r²SCAN+rVV10 gives an SnS-type monolayer of GeSe (at +4% strain along the armchair axis with the other axis held, relaxed from a polar start) (remark: not checked against measurements) a shortest Ge-Se distance (Ge with 5 neighbors) of 2.53 Å and a longest Ge-Se distance (Ge with 5 neighbors) of 3.61 Å.